Simulation summary

tetragonal TiZrC2 (110) (space group P4/mmm), t_film = 6.8 Å; PW91 (remark: doubtful: it includes the strain energy of another functional's geometry); surface energy: 1.59 J/m2
orthorhombic zinc monoarsenide (010), t_film = 11.0 Å; PBEsol+U (remark: doubtful: it includes the strain energy of another functional's geometry); surface energy: 0.59 J/m2
δ-Ni2Al3 (space group P-3m1), (10-10) surface, 10.5 Å film; PBEsol (remark: doubtful: it includes the strain energy of another functional's geometry); surface energy: 2.43 J/m2
trigonal TaSi2C2Sn (11-20) (space group P3m1), t_film = 4.7 Å; PBE; surface energy: 1.60 J/m2